Task: estimate the r²SCAN result for a Zr2Pd contact on germanium (110).
Answer: interface energy -0.16 J/m²

Q: What does r²SCAN give for NiSi on Si(110), with segregated P?
A: The interface energy is 1.12 J/m².

Task: estimate the r²SCAN result for a nickel diantimonide contact on InGaP2 (001).
Answer: interface energy 0.71 J/m²

Task: estimate the r²SCAN result for a niobium diboride contact on 3C-SiC (110).
Answer: interface energy 2.62 J/m²

Q: What does r²SCAN give for a titanium hydride contact on SiGe (100)?
A: The interface energy is 1.11 J/m².

Q: What does r²SCAN give for a ScIr2 contact on SiGe (110)?
A: The interface energy is -0.16 J/m².

Task: estimate the r²SCAN result for a MoNi4 contact on gallium nitride (0001).
Answer: interface energy 2.08 J/m²

Q: What does r²SCAN give for a lutetium contact on AlGaAs2 (001)?
A: The interface energy is -2.49 J/m².